Computed values

- CH₃I* on NiSi(010) (Ni/Si termination, cell with b < a < c): rev-vdW-DF2 adsorption zero-point energy difference, adsorbed minus free state 0.01 eV, net adsorbate charge (Bader partitioning of the electron density) 0.08 e, ΔΦ (after minus before adsorption) at one adsorbate per 1.16 nm² -0.67 eV, harmonic ν_max of the adsorbate 3106 cm⁻¹